crystal; space group; theory; result
AlSeBr7; Pc; r²SCAN+rVV10 shifted to the HSE06 gap; "refractive index at 589 nm at 24° to the c axis 2.18; refractive index along the b axis at 589 nm 2.31; refractive index at 589 nm in a direction 13° from the a axis 2.32"
Na4PbSi2S6; #5; r²SCAN shifted to the HSE06 gap with spin–orbit coupling; "RI (λ = 589 nm, ⊥ ab plane) 2.35; refractive index along the b axis at 589 nm 2.47; a-axis refractive index at 589 nm 2.47"